DFT results

bare Cu2O(111), surface Cu atom (bonded to 2 H and O, and to C of the adsorbate; 0.6 Å below the adsorbate-free surface's top heavy atom) beside reacted AlMe2(OiPr) (split into C4H10AlO (on Cu and O) and CH3 (on O)), coverage 0.81 per nm²; r2SCAN ΔSCF on r2SCAN+rVV10 geometries (remark: its lab check passed, but had no case like this; another termination may be more stable; the surface is metastable, as it has a lower form; includes a rearrangement of the slab; other products may be lower; less sure for a transition metal in a compound); Cu 2p3/2 binding energy shift relative to the substrate peak: 0.63 eV; initial-state part of BE(Cu 2p3/2) − BE(substrate Cu 2p3/2): 0.07 eV; final-state component of the Cu 2p3/2 CLS (referenced to the substrate line): 0.56 eV